Computed values

harmonic transition-state theory on optB88-vdW//rev-vdW-DF2 run on H2O2* dissociating to OOH* + H* on Ir(111) at 2.5 Me-amd/nm², 1.61 nm² cell, Me-amd: N,N'-dimethylacetamidinate (remark: the same calculation in rev-vdW-DF2 missed its lab check on clean surfaces' barriers) finished: log10 of the rate constant of the forward reaction in s⁻¹ at 200 °C = 8.4, log10 of the rate constant of the forward reaction in s⁻¹ at 300 °C = 9.0, log10 of the rate constant of the forward reaction in s⁻¹ at 400 °C = 9.4
harmonic transition-state theory on RPBE//rev-vdW-DF2 run on the reaction (CH3)2NNH2* → N(CH3)2* + NH2* on Rh(111) precovered with 9.9 CO per nm², 1.01 nm² cell (remark: the surface itself rearranges; the layer rearranges into a higher form than its reference, and a lower one may exist; the saddle is mainly another motion than the bond's breaking; may be too fast, as any rise to the separated fragments isn't counted; the reactant is unbound in this method, so this means little) finished: log10 of the rate constant of the forward reaction in s⁻¹ at 200 °C = -0.6, log10 of the rate constant of the forward reaction in s⁻¹ at 300 °C = 2.0, log10 of the rate constant of the forward reaction in s⁻¹ at 400 °C = 3.9
harmonic transition-state theory on r²SCAN+rVV10//rev-vdW-DF2 run on elementary step Mo(N(CH3)2)4* → Mo(CH3NCH2)(N(CH3)2)3* + H* on the Al-covered Mo(321) surface (5.4 Al atoms nm⁻²), surface cell area 1.67 nm² (remark: the same calculation in rev-vdW-DF2 missed its lab check on clean surfaces' barriers; may be too fast, as any rise to the separated fragments isn't counted) finished: log10 of the rate constant of the forward reaction in s⁻¹ at 200 °C = 11.9, log10 of the rate constant of the forward reaction in s⁻¹ at 300 °C = 12.1, log10 of the rate constant of the forward reaction in s⁻¹ at 400 °C = 12.2, common logarithm of the reaction probability per molecule striking the surface from the gas at 300 °C = 0.0
harmonic transition-state theory on optB88-vdW//rev-vdW-DF2 run on C2(ads) → 2 C(ads) on NiAl(100) (Al termination) (remark: the same calculation in rev-vdW-DF2 missed its lab check on barriers; the saddle has no imaginary mode on a rigid slab) finished: log10 of the rate constant of the forward reaction in s⁻¹ at 200 °C = -8.9, log10 of the rate constant of the forward reaction in s⁻¹ at 300 °C = -5.0, log10 of the rate constant of the forward reaction in s⁻¹ at 400 °C = -2.3, 300 °C reverse rate constant per site at unit coverages, log10(k/s⁻¹) = -14.8